Calculated properties

Q: What does binary-encounter-Bethe (BEB) theory on G0W0 levels//ωB97X-D3(BJ) give for gaseous SiMe3Cl (name: chlorotrimethylsilane) (remark: not checked against measurements)?
A: The total electron-impact ionization cross section at 100 eV is 15.6 Å², the total electron-impact ionization cross section at 200 eV is 12.0 Å², the total electron-impact ionization cross section at 500 eV is 6.86 Å² and the total electron-impact ionization cross section at 1000 eV is 4.11 Å².